Computed values

When Sn3PbF4Br4 (space group #8) is calculated with rVV10, the shear modulus (Hill average) is 8.50 GPa, the Young's modulus (Hill average) is 22.56 GPa, the highest zone-centre vibration of the computed cell is 323.1 cm⁻¹, the energy of mixing from SnFBr and PbFBr in the P21/m structure is -1.600 meV/atom, the Poisson's ratio (Hill average) is 0.327 and the longitudinal speed of sound in a polycrystal is 2.561 km/s.
We ran MACE-MPA-0 (machine-learned potential) on Sn5S2SeTe2 (space group #12) and found that its shear modulus (Hill average) is 18.80 GPa, its Young's modulus (Hill average) is 49.47 GPa, its Poisson's ratio (Hill average) is 0.316, its longitudinal speed of sound in a polycrystal is 3.481 km/s, its transverse speed of sound in a polycrystal is 1.805 km/s and its elastic Debye temperature is 196.8 K.
We ran SevenNet-0+D3(BJ) (machine-learned potential) on Ge3Ga3Sb3Se2S (space group #157) and found that its shear modulus (Hill average) is 15.11 GPa, its Young's modulus (Hill average) is 40.94 GPa, its highest zone-centre vibration of the computed cell is 275.3 cm⁻¹, its energy of mixing from GeGaSbSe and GeGaSbS in the P3m1 structure is -0.556 meV/atom and its Poisson's ratio (Hill average) is 0.355.
We ran MACE-MPA-0 (machine-learned potential) on Sn3Pb5O12 (space group #1) and found that its shear modulus (Hill average) is 35.37 GPa, its Young's modulus (Hill average) is 90.32 GPa, its highest zone-centre vibration of the computed cell is 559.0 cm⁻¹, its energy of mixing from Pb2O3 and Sn2O3 in the P21/c structure is -62.68 meV/atom, its Poisson's ratio (Hill average) is 0.277 and its longitudinal speed of sound in a polycrystal is 3.683 km/s.
We ran MACE-MPA-0+D3(BJ) (machine-learned potential) on Ba2BiSbO5 (space group #4) and found that its shear modulus (Hill average) is 25.46 GPa, its Young's modulus (Hill average) is 66.22 GPa, its highest zone-centre vibration of the computed cell is 623.6 cm⁻¹, its energy of mixing from Ba2Bi2O5 and Ba2Sb2O5 in the P21/c structure is -7.818 meV/atom, its Poisson's ratio (Hill average) is 0.301 and its longitudinal speed of sound in a polycrystal is 3.606 km/s.
When LiZnPO4 (space group #82) is calculated with PET-OMAD-S+D3(BJ) (machine-learned potential), the shear modulus (Hill average) is 24.70 GPa, the Young's modulus (Hill average) is 66.19 GPa, the elastic constant C11 is 90.62 GPa, the elastic constant C12 is 47.75 GPa, the elastic constant C13 is 64.12 GPa and the elastic constant C33 is 92.68 GPa.
When Sr2CdPbS4 (space group #10) is calculated with PET-OMAD-S (machine-learned potential), the shear modulus (Hill average) is 26.24 GPa, the Young's modulus (Hill average) is 68.41 GPa, the Poisson's ratio (Hill average) is 0.304, the longitudinal speed of sound in a polycrystal is 4.217 km/s, the transverse speed of sound in a polycrystal is 2.239 km/s and the elastic Debye temperature is 255.7 K.
When ScTi2Zn6 (space group #191) is calculated with PET-OMat-S (machine-learned potential), the shear modulus (Hill average) is 53.55 GPa, the Young's modulus (Hill average) is 134.4 GPa, the elastic constant C11 is 195.3 GPa, the elastic constant C12 is 48.53 GPa, the elastic constant C13 is 57.47 GPa and the elastic constant C33 is 120.2 GPa.
When MgCdGa4O8 (space group #216) is calculated with GGA-PBEsol, the shear modulus (Hill average) is 64.83 GPa, the Young's modulus (Hill average) is 172.9 GPa, the elastic constant C11 is 222.7 GPa, the elastic constant C12 is 148.7 GPa and the elastic constant C44 is 94.40 GPa.
We ran GGA-PBEsol on Li2PbF6 (space group #162) and found that its shear modulus (Hill average) is 32.38 GPa, its Young's modulus (Hill average) is 81.53 GPa, its elastic constant C11 is 90.26 GPa, its elastic constant C12 is 30.95 GPa and its elastic constant C13 is 42.27 GPa.
When LaHfSbO6 (space group #149) is calculated with GGA-PBEsol, the shear modulus (Hill average) is 54.73 GPa, the Young's modulus (Hill average) is 144.8 GPa, the elastic constant C11 is 252.5 GPa, the elastic constant C12 is 127.3 GPa and the elastic constant C13 is 94.26 GPa.
When Ca4BiS2I (space group #139) is calculated with DFT-LDA, the shear modulus (Hill average) is 31.06 GPa, the Young's modulus (Hill average) is 76.31 GPa, the elastic constant C11 is 113.0 GPa, the elastic constant C12 is 15.55 GPa and the elastic constant C13 is 15.21 GPa.
When PbCd3Se4 (space group #8) is calculated with PET-OMAD-S (machine-learned potential), the shear modulus (Hill average) is 10.66 GPa, the Young's modulus (Hill average) is 28.86 GPa, the Poisson's ratio (Hill average) is 0.354, the longitudinal speed of sound in a polycrystal is 2.741 km/s, the transverse speed of sound in a polycrystal is 1.302 km/s and the elastic Debye temperature is 142.9 K.
We ran PET-OMAD-S (machine-learned potential) on In2Ga2AlAs5 (space group #44) and found that its shear modulus (Hill average) is 29.58 GPa, its Young's modulus (Hill average) is 76.04 GPa, its Poisson's ratio (Hill average) is 0.285, its Vickers hardness (empirical estimate) is 4.467 GPa, its longitudinal speed of sound in a polycrystal is 4.370 km/s and its transverse speed of sound in a polycrystal is 2.396 km/s.
When MgGa2SnN4 (space group #25) is calculated with GGA-PBEsol, the shear modulus (Hill average) is 75.29 GPa, the Young's modulus (Hill average) is 193.6 GPa, the Poisson's ratio (Hill average) is 0.285, the longitudinal speed of sound in a polycrystal is 6.719 km/s and the transverse speed of sound in a polycrystal is 3.682 km/s.
When CoCu (space group #38) is calculated with MACE-MPA-0 (machine-learned potential), the shear modulus (Hill average) is 62.08 GPa, the Young's modulus (Hill average) is 164.1 GPa, the Poisson's ratio (Hill average) is 0.321, the longitudinal speed of sound in a polycrystal is 5.149 km/s, the transverse speed of sound in a polycrystal is 2.642 km/s and the elastic Debye temperature is 391.1 K.